When Mg at the Σ11 (332)[1-10] symmetric tilt grain boundary in fcc Al (one solute atom per 1.12 nm²) is calculated with DFT-PBEsol (remark: the same calculation in r2SCAN missed its lab check), the energy change on moving the solute from a substitutional site in bulk Al to the most stable segregation site is -0.23 eV.